crystal, system, method, remark, electronic energy of intermediate 1 (adduct) referenced to the infinitely separated reactants [kJ/mol], electronic energy of the second saddle point (H transfer) relative to the separated-reactant asymptote [kJ/mol], electronic energy of the second intermediate (adduct) relative to the isolated reactants [kJ/mol], "electronic energy of the third transition state relative to the separated reactants (Si-O forms, Si-Si breaks, O-O breaks and 3 H transfers) [kJ/mol]"
aqueous oxidation of the Si-Si bond of Si(AsH2)(SiH3)(OH)-SiH3 (a cluster model of silicon with arsenic) by H2O2, "explicit solvation by 3 extra waters, 1 molar etchant, oxidation in more than one elementary step", ωB97M-V/SMD//B3LYP-D4, this method missed its lab check, 14.2, 27.7, 16.4, 39.4